Within ωB97X-D3(BJ), the gas-phase protolysis Ta((CH3)3CN)(N(CH3)2)3 + (CH3)3CNH2 → Ta((CH3)3CNH)((CH3)3CN)(N(CH3)2)2 + HN(CH3)2 is found to have a S(products) − S(reactants) at 298 K and 1 bar of -1.7 J/(mol K) and a zero-point vibrational energy contribution to the heat of reaction of -0.5 kJ mol⁻¹.
the gas-phase conversion of Ta(CH₃O)₃(OH)₂ to Ta(CH₃O)₂(OH)₃ via protonolysis by H₂O with release of CH₃OH was studied in ωB97X-D3(BJ), where its S(products) − S(reactants) at 298 K and 1 bar equals 5.2 J/(mol K) and its zero-point vibrational energy contribution to the heat of reaction equals 4.0 kJ mol⁻¹.